Calculated properties

## In5 Rh1 Y3 (P-62m)
DFT (r2SCAN) results
small-sphere absorption in water over the 400–700 nm range: 13 μm²/μm³
small-sphere absorption in water over the 700–1350 nm range: 5.5 μm²/μm³